Simulation summary

[PET-OMAD-S+D3(BJ) (machine-learned potential)] InSb3Te6 (Pm): min. optical phonon freq. at Γ (imag. as negative) = 48.70 1/cm
[MACE-MPA-0 (machine-learned potential)] CoFe2Ni2 (I4/mmm): min. optical phonon freq. at Γ (imag. as negative) = 105.6 1/cm
[PBEsol] InGa2Sb3 (I-4m2): min. optical phonon freq. at Γ (imag. as negative) = 40.90 1/cm
[EAM (force field)] Al2NiTa (I-4m2) (remark: doubtful: it relaxed to a cell whose proportions differ from the given one's by over 8%): min. optical phonon freq. at Γ (imag. as negative) = 126.6 1/cm
[PET-OMat-S (machine-learned potential)] Al3As2P (P3m1): min. optical phonon freq. at Γ (imag. as negative) = 65.45 1/cm
[PET-MAD-S 1.6 (machine-learned potential)] Mg2N4SiSn (I-4): min. optical phonon freq. at Γ (imag. as negative) = 235.7 1/cm
[PBE] HfZrN (Pmn21): min. optical phonon freq. at Γ (imag. as negative) = 32.19 1/cm
[PET-OMat-S (machine-learned potential)] CIn2S (R3m): min. optical phonon freq. at Γ (imag. as negative) = 67.16 1/cm
[MACE-MPA-0+D3(BJ) (machine-learned potential)] GaAl4As5 (I-4): min. optical phonon freq. at Γ (imag. as negative) = 102.9 1/cm
[PET-MAD-S 1.6 (machine-learned potential)] WMoN2 (P3m1): min. optical phonon freq. at Γ (imag. as negative) = 82.98 1/cm
[PET-MAD-S 1.6 (machine-learned potential)] GePt2Si (Pmc21): min. optical phonon freq. at Γ (imag. as negative) = -32.37 1/cm
[PBE] Y2ScInN4 (Cm): min. optical phonon freq. at Γ (imag. as negative) = 101.7 1/cm